Computed values

compound & symmetry & case & functional & maximum spin magnetic moment on a single atom [μB] & ΔE vs. the undeformed cell [meV/atom] & average in-plane stress (tensile positive) [GPa] \\
\hline
CoNaF$_{4}$ & Cmmm, #65 & biaxially strained by -0.5% in the (001) plane & PBEsol & 3.090 & 0.422 & -0.472 \\